DFT results

Task: estimate the r2SCAN+rVV10 result for the band of the C-O stretch of CO bonded to Ru (the higher in wavenumber of 2 such; one mode per cell) at the reacting site before the step O-Ru(C5H5)(CO)2* + H2O → O-Ru(OH)(CO)2* + CpH (earlier: RuCpEt(CO)2 binds at O-H and loses Et as C2H6) on low-cristobalite SiO2(101) (single-silanol coverage: 4.9 nm⁻²) (1.6 nm² supercell).
Answer: bond length averaged over the stretching bonds 1.148 Å and bond-projected interatomic force constant in Cartesian coordinates 102.3 eV/Å²